We ran GGA-PBE on TiHfZn$_2$Cu$_4$Se$_8$ in C2 and found that its ΔH$_{mix}$ relative to Cu$_2$ZnHfSe$_4$ (I$\bar{4}$) and Cu$_2$ZnTiSe$_4$ (I$\bar{4}$) is 0.316 meV atom⁻¹.